r²SCAN ΔSCF on r²SCAN+rVV10 geometries predicts that an N atom (in C9H27N3Sn; bonded to H, 2 C and Sn) of reacted Sn(iPr)(NMe2)3 (turned into C9H27N3Sn (with H2 from the slab, on O)) on SiO2(101) (α-cristobalite, single SiOH: 4.9 nm⁻²) (adsorbed at a surface density of 0.61 × 10¹⁴ per cm²) (remark: not checked against measurements; other products may be lower) has a core-level N 1s binding-energy shift (relative to N bonded to 2 C and Sn in gaseous Sn(iPr)(NMe2)3) of 3.12 eV, an initial-state part of the N 1s shift (relative to N bonded to 2 C and Sn in gaseous Sn(iPr)(NMe2)3) of 3.37 eV and a final-state (screening) part of the N 1s shift (relative to N bonded to 2 C and Sn in gaseous Sn(iPr)(NMe2)3) of -0.25 eV. PBEsol ΔSCF on r²SCAN+rVV10 geometries predicts that an N atom (in C8H25HfN4; bonded to 2 C and Hf, and to Hf of the surface) of reacted Hf(NMe2)4 (turned into C8H25HfN4 (with H from the slab, on Hf and O)) on amorphous HfO2 surface at a coverage of 6.7 OH per nm² (adsorbed at a surface density of 0.84 × 10¹⁴ per cm²) (remark: not checked against measurements; one small patch, and a learned potential made the glass; other products may be lower) has a shift of the nitrogen 1s binding energy from that of nitrogen bonded to 2 C and one Hf in tetrakis(dimethylamino)hafnium vapour of -0.59 eV.